DFT results

V_O with added N near the a-SiO2/a-InGaZnO4 interface, distance from interface 2 into the amorphous InGaZnO4: 0.7 Å
functional: hybrid DFT (HSE06)
remark: one site in one model; the glass itself may hold the carrier; includes a wider rearrangement of the stack; its depth differs with its charge; this method missed its lab check
transition level above valence band of amorphous InGaZnO4 (+3/+2): 0.42 eV